compound, system, method, remark, ΔE_diss(0 K) [eV]
gas-phase dissociation WO(NMe2)2 → WO(NMe2) + NMe2, -, ωB97M-V//ωB97X-D3(BJ), not checked against measurements, 4.20
gas-phase dissociation CMe4 → CH2tBu + H, parent molecule: neopentane, ωB97M-V//ωB97X-D3(BJ), not checked against measurements, 4.35
the gas-phase dissociation AsH → As + H, -, ωB97M-V//ωB97X-D3(BJ), not checked against measurements, 2.78
gas-phase dissociation AlF3(NHMe2) → AlF2(NHMe2) + F, -, r2SCAN-D4//ωB97X-D3(BJ), not checked against measurements, 7.04
the gas-phase dissociation Al(SiH3)3 → Al(SiH3)2 + SiH3, -, CCSD(T)//ωB97X-D3(BJ), not checked against measurements, 2.88
gas-phase dissociation Si(allyl)F3 → SiF3 + allyl, -, ωB97M-V//ωB97X-D3(BJ), not checked against measurements, 3.67
vapor-phase elimination of atomic Br from PHBr to give PH, -, r2SCAN-D4//ωB97X-D3(BJ), not checked against measurements, 2.83
reaction GeH(CF3)(g) → GeH(g) + CF3(g), -, B2GP-PLYP-D3(BJ)//ωB97X-D3(BJ), not checked against measurements, 2.65
gas-phase dissociation Mo(NtBu)(NH2)2 → Mo(NH2)2 + NtBu, -, ωB97M-V//ωB97X-D3(BJ), not checked against measurements; a ground state's spin is unsure, 4.45
vapor-phase elimination of atomic O from CoOBr2 to give CoBr2, -, ωB97M-V//ωB97X-D3(BJ), "not checked against measurements; unsure, as CCSD(T) disagrees", 1.37
gas-phase dissociation SiMe3Cl → SiMe2Cl + CH3, -, r2SCAN-D4//ωB97X-D3(BJ), not checked against measurements, 3.64
gas-phase dissociation Zr(MeCp) → Zr + MeCp, -, B2GP-PLYP-D3(BJ)//ωB97X-D3(BJ), not checked against measurements; a ground state's spin is unsure; an electronic state is unsure; an atom's spin-orbit lowering may be too small, 3.90
reaction Ni(CO)(PF3)(g) → Ni(PF3)(g) + CO(g), -, ωB97M-V//ωB97X-D3(BJ), not checked against measurements, 1.67
reaction W(NH2)3(g) → W(NH2)2(g) + NH2(g), -, PBE0-D3(BJ)//ωB97X-D3(BJ), not checked against measurements; a ground state's spin is unsure, 4.08
gas-phase dissociation CHCl=CHCl → CHClCCl + H, "parent molecule: (Z)-1,2-dichloroethylene", PBE0-D3(BJ)//ωB97X-D3(BJ), not checked against measurements, 4.49
gas-phase dissociation BMe2Et → BMe2 + C2H5, -, B2GP-PLYP-D3(BJ)//ωB97X-D3(BJ), not checked against measurements, 4.16